According to r2SCAN+rVV10, Cs2Te2 (Pbam) has a V/N of 43.8 Å3/atom.

According to r2SCAN, a (0001)-oriented ZnNi3O7 surface (R-3) (NSP calculation) has a surface energy γ of 0.35 J/m².

At the r2SCAN level, Ti3V2Sn3 (P63/mcm) shows a calculated Eg of 0.00 eV.

At the r2SCAN+rVV10 level, a (112)-oriented CdIn4Al2As4Se4 surface (I-4m2) (remark: may be polar) shows a surface energy γ of 0.68 J/m².

According to a learned potential, at 300 K with vibrations, on a structure that the potential relaxed and DFT didn't, Ni7Cd6 (R-3m) has a finite-temperature volume V at 300 K (MLIP, vibrations included) of 14.76 Å3/atom.

At the PBEsol, with HSE06's band energies level, Zn4SiO6 (P3) (carriers: electrons) shows a percentage of n-type resistivity due to acoustic-phonon scattering, rounded to the nearest 5% of 5 % and a m*_DOS (electrons, HSE06 bands) of 0.35 m_0.

At the r2SCAN, for the best-conducting or the mean polarisation level, Sn2Se3 (R-3m) (remark: above a zero of ε1 at 1.36 eV that is too damped to count) shows an energy of the lowest-lying plasmon mode for the most conducting or the mean polarization of 16.89 eV.

According to r2SCAN, ZnGaAsS (Pmm2) has a net spin moment of 0.00 Bohr magnetons per atom.

At the Boltzmann equation in the hybrid HSE06 level, BeZn8As6 (Cmm2) shows a fraction of the lattice thermal conductivity due to wave-like tunneling at 300 K with the HSE06 hybrid functional of 19 %, a κL anisotropy (max/min) at 300 K from the HSE06 phonon BTE of 1.07, a smallest eigenvalue of κ_lat (HSE06, phonon BTE, T = 300 K) of 1.85 W/(m·K), a mean relative phonon linewidth at 300 K (HSE06) of 4.8 % and a mean phonon thermal conductivity at 300 K from Boltzmann transport with the HSE06 hybrid functional of 1.92 W/(m·K).

According to a photodiode's simulation (drift-diffusion, with HSE06's gap and AMSET on r2SCAN's bands), CaScGaO4 (Pnma) (wavelength: 193, thickness: 2000, diameter: 80, bias: 5, gap: HSE06, bands: semilocal) has a photodiode cut-off frequency of 2.31 GHz, a quantum efficiency η at λ = 193 nm of 100 %, a bandwidth-efficiency product of 2.31 GHz and a J_sat of 346.5 A/cm².

At the r2SCAN level, TaWC (P3m1) shows a V/N of 13.1 Å3/atom.

At the r2SCAN level, the (010) surface of Cs2Bi2V2WO12 (C2/c) (remark: may be polar) shows a surface energy γ of 0.52 J/m².